DFT results

AlSeBr [P21/c]
functional: r2SCAN+rVV10
highest zone-centre vibrational wavenumber excluding the longitudinal-optical (LO) shift: 441 cm-1
frequency of the most intense Raman mode in the 120–400 cm⁻¹ range: 178 cm-1
differential Raman cross-section per unit volume of the most intense peak between 120 and 400 cm⁻¹: 612.5 10⁻⁹ per cm and steradian
total Raman scattering efficiency in the 120–400 cm⁻¹ range (excluding LO modes): 777.3 10⁻⁹ per cm and steradian
integrated intensity of the strongest Raman peak between 120 and 400 cm⁻¹ relative to the whole spectrum: 64 %

Li15(N3)Te7 [Cm]
functional: HSE06
E_f: -0.95 eV per atom

Ge3As2S3 [Pmn21]
functional: r2SCAN+rVV10, averaged at 300 K
avg. m_h*: 0.26 m_0

CaCd2Sb2 [P-3m1]
functional: r²SCAN
calculated E_g (with SOC): 0.35 eV

KBa3SnSb [Pmc21], gap: G0W0, wavelength: 1064, thickness: 500
functional: G0W0 from r2SCAN
calculated G0W0 band gap used for the scissor correction of the spectrum: 0.77 eV
calculated G0W0 band gap: 0.77 eV

KAuF6 [R-3]
functional: r²SCAN
r2SCAN high-frequency relative permittivity: 2.55

SbPO4 [P21/m]
functional: r2SCAN with independent particles and G0W0's gap, where absorption reaches 1 per μm
remark: by direct transitions alone, 0.42 eV above the indirect gap
threshold energy hν for an absorption coefficient of 1 per micron: 7.08 eV

CeNBr [P4/nmm]
functional: r2SCAN+rVV10
E_f: -1.99 eV per atom

AuSnSe [P213]
functional: r2SCAN with spin-orbit coupling
average spin splitting at the Fermi level (r2SCAN): 21 meV

UTc2Sn [Fm-3m]
functional: r²SCAN
ρ: 12.61 g cm⁻³
E_coh per atom: 5.44 eV per atom
Fermi-level density of states: 0.846 per eV per atom

B4P4N4Se3 [P3]
functional: r²SCAN
ρ: 1.87 g cm⁻³
energy relative to competing phases: 28 meV/atom
E_coh per atom: 5.08 eV per atom

TlPm2I2 [R-3m], wavelength: 530, thickness: 10
functional: r²SCAN
b*: 12
CIELAB chroma: 12
solar absorptance of a flat surface: 63 %
daylight transmittance at a film thickness of 10 nm: 56 %
width of the hyperbolic energy window: 0.14 eV
absolute reflectance anisotropy between polarizations at 530 nm: 35 points